Formula & Symmetry & Theory & Remark & ΔH_f [eV/atom] \\
\hline
Ba2LuO6W & Fm-3m & DFT-r2SCAN & - & -3.14 \\
Cs2LuAgF6 & Fm-3m & WC & doubtful: it includes the strain energy of another functional's geometry & -3.05 \\